Computed values

Q: What does GGA-PBEsol give for monoclinic Ti₃HfO₈ (C2/m) (+4.5% (100) biaxial strain)?
A: The calculated E_gap is 1.85 eV.